First-principles data

Formula  Symmetry  System  Theory  Remark  Result
ordered Cd0.4Zn0.6S0.6Se0.4  R3m, no. 160  -  HSE  -  unit-cell parameter a 4.027 angstrom; cell length c 49.96 angstrom; theoretical density 4.794 g cm⁻³; avg. NN distance rNN 2.445 angstrom; smallest interatomic separation 2.346 angstrom
α-HGaO2(010) slab  Pnma, no. 62  7.4 Å thick film  rev-vdW-DF2  -  electron affinity χ 4.3 eV
WNb(111) slab  Fd-3m, no. 227  7.4 Å thick film  HISS  -  electronic DOS in a window of about ±0.2 eV centered on the Fermi energy 0.865 states/eV per atom
scheelite-type zirconium silicate  -  In at the Si position (In(Si)), 1 out of 10  MACE-MPA-0 (machine-learned potential)  -  substitutional energy 5.6 eV
LaCu2Zn4  I4/mmm  -  r²SCAN  -  unit-cell parameter a 6.645 angstrom; cell length c 5.116 angstrom
Ga2Pd9Ta  P4/mmm, no. 123  neutral missing Pd atom (V(Pd)) (site 4 of 4), 48 atoms per supercell  r2SCAN+SOC  doubtful: the cells may differ in a second way, such as a distortion that only some of them made, so their differences needn't come from the stated change  electronic DOS in a window of about ±0.4 eV centered on the Fermi energy 0.358 states/eV per atom
Sc5Te3  P-31m  In substituting for Sc (5-fold site), 1 in 30  r2SCAN+SOC  -  electronic DOS in a window of about ±0.4 eV centered on the Fermi energy 0.789 states/eV per atom
ordered Cs0.2Rb0.8Br(010) slab  Immm, no. 71  10.4 Å thick film  r²SCAN  -  electron affinity χ 1.1 eV